Computed values

Compound; System; Functional; Remark; Work function [eV]
Re₂S₃Se; 2D form, at the lattice parameters of W₂S₃Se; HSE06; doubtful: this k-mesh is coarse for a metal; 5.06
Ga₂S₂Sb₂SeTe₃; 2D form; PBE; -; 5.03
Se₃TeTiW; 2D form, ε_biax = -1.5% in plane; PBE; doubtful; 5.39
titanium diselenide; 2D form, at the lattice parameters of TiS₂; PBE; -; 5.13
Se₄TaW; 2D form, ε_biax = +0.75% in plane; LDA; -; 5.59
vanadium(III) oxychloride; 2D form; AM05; -; 5.01
Ga₂Hg₂SSe₃; 2D form, at the lattice parameters of In₂Ga₂SSe₃; PBE+D3(BJ); doubtful; 5.96
NbS₂Se₂Sn; 2D form; vdW-DF-cx; -; 5.59
BrPV; 2D form, ε_biax = +2% in plane; LDA; doubtful; 4.39
MoSe₄Ta; 2D form; MS2; -; 5.57
NbSeTe; sheet, on the lattice of MoSeTe; PBE; doubtful; 5.17
Ta3NbSe8; sheet; LDA; -; 5.10
Mo₃SeTe₇W; 2D form, ε_biax = +0.5% in plane; PBE; doubtful; 3.75
GeSb₂Se₄; 2D form, ε_biax = +2.4% in plane; rev-vdW-DF2; doubtful; 5.94
MnGaAlS4; sheet, +4.5% uniaxial strain in its plane, at right angles to a shortest lattice vector; PBEsol; doubtful; 3.82
TaTeSe; sheet; r2SCAN+rVV10; -; 5.19